Calculated properties

Compound  Symmetry  Method  Remark  Formation enthalpy [eV per atom]  measured
Bi2SbAsS4I4  No. 6  PET-OMat-S+D3(BJ) (machine-learned potential)  -  -0.53  -
Ni3Sn  P63/mmc  PBE  doubtful: it includes the strain energy of another functional's geometry  -0.09  formation enthalpy -97.3 kJ/mol (298 K)
TiTaSi2  No. 71  PET-OMat-S (machine-learned potential)  -  -0.39  -
In2AlP3  No. 119  PW91  doubtful: it includes the strain energy of another functional's geometry  -0.36  -